Calculated properties

crystal  space group  functional  result
C28H20CuN6O8S2  P-1  r²SCAN+rVV10 shifted to the HSE06 gap  n (λ = 589 nm, E at 18° to b) 1.71; refractive index at 34° from [001] at a wavelength of 589 nm 1.84; index of refraction at 49° to the a-axis for a wavelength of 589 nm 2.10
SrPdCuGa2  No. 129  r²SCAN  interband imaginary permittivity ε″ at 3 eV 5.3; interband imaginary permittivity ε″ at 5 eV 6.2
Ba8Sn2Sb  No. 12  r²SCAN  Ba–Sb nearest-neighbor distance 3.49 Å; Ba–Sn nearest-neighbor distance 3.57 Å
Fr2NiO2  No. 139  r²SCAN+U+rVV10  computed Eg^dir 2.77 eV; computed fundamental gap including spin–orbit effects 2.63 eV
C14H24AuKN2O6S2  No. 2  r²SCAN+rVV10  average volume of potassium atoms by Bader partitioning 19.4 Å^3; average volume of gold atoms by Bader partitioning 29.0 Å^3; average volume of carbon atoms by Bader partitioning 7.9 Å^3; average volume of oxygen atoms by Bader partitioning 13.0 Å^3; average volume of nitrogen atoms by Bader partitioning 21.8 Å^3; average volume of hydrogen atoms by Bader partitioning 6.9 Å^3
C4H16Cl2CuN4O8  No. 2  r²SCAN+rVV10  N–H nearest-neighbor distance 1.02 Å; H–C nearest-neighbor distance 1.09 Å; O–Cl nearest-neighbor distance 1.44 Å; N–Cu nearest-neighbor distance 2.01 Å
YCu8In3  R3m  r²SCAN  4d-projected electron count per Y site in the occupied bands 2.4; occupied Y 4d band center relative to the Fermi level -2.84 eV; 3d-projected electron count per Cu site in the occupied bands 9.7; occupied Cu 3d band center relative to the Fermi level -3.09 eV; 5s-projected electron count per In site in the occupied bands 1.2; occupied In 5s band center relative to the Fermi level -5.91 eV
NbCuAl  No. 107  r²SCAN  absolute value of the nuclear quadrupole coupling constant of copper 7.16 MHz; highest nuclear quadrupole resonance frequency of copper 3.58 MHz; electric field gradient Vzz at Al -1.22 ×10²¹ V/m²; aluminum electric field gradient (EFG) asymmetry parameter 0.00; absolute value of the nuclear quadrupole coupling constant of aluminum 4.31 MHz; highest nuclear quadrupole resonance frequency of aluminum 1.29 MHz
Sr2AuGa  No. 38  r²SCAN  E_f -0.60 eV/atom
Mn2AuN  No. 194  r²SCAN  3d-projected electron count per Mn site in the occupied bands 5.4; occupied Mn 3d band center relative to the Fermi level -3.48 eV; 5d-projected electron count per Au site in the occupied bands 9.7; occupied Au 5d band center relative to the Fermi level -4.93 eV; 2p-projected electron count per N site in the occupied bands 4.5; occupied N 2p band center relative to the Fermi level -5.27 eV
CsRb2CdH5  No. 140  HSE06  computed Eg^dir 3.78 eV; computed fundamental gap including spin–orbit effects 3.78 eV
CoSi  No. 62  r²SCAN  max. atomic-sphere spin moment ms 0.71 Bohr magnetons; ΔE (lowest non-altermagnetic order minus lowest altermagnetic order) -34 meV per magnetic atom
SrCuMg30O32  No. 123  r²SCAN  shear modulus 120 GPa; Young's modulus 288 GPa; negative ratio of transverse to axial strain 0.20; crystallographic density Dx 3.77 g/cm³; K 162 GPa; AU 0.24
AuAlSe2  No. 121  HSE06  computed VBM–CBM gap 2.81 eV
Na2Pa2PuSe6  No. 12  HSE06  computed VBM–CBM gap 0.34 eV
post-perovskite MgGeO3  No. 63  r²SCAN  me* (DOS) 0.32 m₀; effective conduction band density of states (300 K) 4.5e+18 cm^-3; energy offset of the second conduction band from the first 2.87 eV; effective mass (holes) 2.0 m₀; valence-band density-of-states effective mass 3.8 m₀; effective valence band density of states (300 K) 1.8e+20 cm^-3
CaCo3Ge2  No. 191  r²SCAN  interband imaginary permittivity ε″ at 0.5 eV 62; interband imaginary permittivity ε″ at 0.75 eV 39; interband imaginary permittivity ε″ at 1 eV 39; interband imaginary permittivity ε″ at 1.25 eV 27; interband imaginary permittivity ε″ at 1.5 eV 18; interband imaginary permittivity ε″ at 2 eV 14
WAl  No. 227  r²SCAN  average net Bader charge per W atom -1.57 e; average net Bader charge per Al atom 1.57 e
BaLaMgRuO6  No. 82  r²SCAN shifted to the HSE06 gap  RI (long-wavelength limit) 2.30; ε∞ 5.27; refractive index at a wavelength of 589 nm 2.44; birefringence Δn at long wavelengths 0.025; 589 nm birefringence 0.042; direct-transition absorption onset at α = 1 × 10⁴ cm⁻¹ 2.78 eV
Y2IrSn  No. 123  r²SCAN  interband imaginary permittivity ε″ at 0.5 eV 21; interband imaginary permittivity ε″ at 0.75 eV 22; interband imaginary permittivity ε″ at 1 eV 28; interband imaginary permittivity ε″ at 1.25 eV 32; interband imaginary permittivity ε″ at 1.5 eV 30; interband imaginary permittivity ε″ at 2 eV 17
Bi2TeS2  R3m  r²SCAN shifted to the HSE06 gap with spin–orbit coupling  RI (long-wavelength limit) 4.56; ε∞ 20.8; refractive index at a wavelength of 589 nm 4.99; birefringence Δn at long wavelengths 0.729; 589 nm birefringence 0.002; direct-transition absorption onset at α = 1 × 10⁴ cm⁻¹ 0.47 eV
Fr3ThF7  No. 8  r²SCAN shifted to the HSE06 gap with spin–orbit coupling  RI (long-wavelength limit) 1.50; ε∞ 2.26; refractive index at a wavelength of 589 nm 1.51; birefringence Δn at long wavelengths 0.009; 589 nm birefringence 0.009; Abbe number 74
MnPd6Pt5  Cmmm  r²SCAN  average volume of manganese atoms by Bader partitioning 10.1 Å^3; average volume of palladium atoms by Bader partitioning 14.4 Å^3; average volume of platinum atoms by Bader partitioning 16.7 Å^3
Sc3SnTe2  C2/m  HSE06  computed fundamental gap including spin–orbit effects 0.00 eV